DFT results

At the transition-state theory on r2SCAN+rVV10 level, an isolated Al adatom on Al(111) with 0.25 ML of Mg substituted into the surface layer (remark: not checked against measurements; the added element's arrangement is assumed; the prefactor is assumed, and may be tenfold off) shows an atomic exchange rate per path, adatom with surface atom, at 25 °C of 1.4 s⁻¹, an atomic exchange rate per path, adatom with surface atom, at 100 °C of 550 s⁻¹, an atomic exchange rate per path, adatom with surface atom, at 250 °C of 480000 s⁻¹ and an atomic exchange rate per path, adatom with surface atom, at 400 °C of 2.1e+07 s⁻¹.